Calculated properties

Calculations on Cu substituting for Ti in NiAs-type TiSe (1/18 substitution) with DFT-PBEsol yield a substitutional energy of 2.49 eV.
Calculations on Pb substituting for Bi (site 3 of 3) in ScBi3Sb2Te9 (space group P3m1) (1 in 9) with r2SCAN+rVV10 yield a substitutional energy of -0.17 eV.
Calculations on La substituting for Hf (15-fold site) in Hf₅Si₃ (space group P-31m) (1/30 substitution) with r2SCAN+SOC (remark: doubtful: it includes the strain energy of another functional's geometry) yield a substitutional energy of 1.55 eV.
With DFT-r2SCAN, we obtain for Bi substituting for Ta in Sr₂TaRuO₆ (space group Fm-3m) (1/4 substitution) a substitutional energy of 9.00 eV.
Calculations on Ga substituting for Cu (site 1 of 2) in enargite-type Cu₃PSe₄ (1/12 substitution) with mBEEF (remark: doubtful: it includes the strain energy of another functional's geometry) yield a substitutional energy of 0.95 eV.
With DFT-r2SCAN, we obtain for Ga substituting for Al (site 5 of 5) in CoPtNi₃Al₅ (space group P4mm) (1/20 substitution) a substitutional energy of 0.63 eV.
Calculations on Nb substituting for Ba in rhombohedral double perovskite Ba₂BiTaO₆ (1/6 substitution) with DFT-r2SCAN yield a substitutional energy of 3.78 eV.
Calculations on Lu substituting for Bi (3-fold site) in pilsenite (Bi₄Te₃) (space group R-3m) (1/16 substitution) with DFT-PBEsol yield a substitutional energy of -0.49 eV.
With DFT (LDA), we obtain for Sb substituting for Sn (site 1 of 2) in HfSn2Pt2S10 (space group P3m1) (1 in 6) (remark: doubtful: it includes the strain energy of another functional's geometry) a substitutional energy of 0.98 eV.
Calculations on Sn substituting for Hf in Ba3ScHf2O9 (space group P-3m1) (1 in 4) with r2SCAN+SOC (remark: doubtful: it includes the strain energy of another functional's geometry) yield a substitutional energy of 5.73 eV.
With rVV10, we obtain for P substituting for S in InGaSSe (space group C2/m) (1/6 substitution) a substitutional energy of 1.86 eV.
Calculations on Pb substituting for In (site 1 of 2) in In₄GaAl₃Sb₈ (space group R3m) (1/8 substitution) with r2SCAN+SOC (remark: doubtful: it includes the strain energy of another functional's geometry) yield a substitutional energy of 1.21 eV.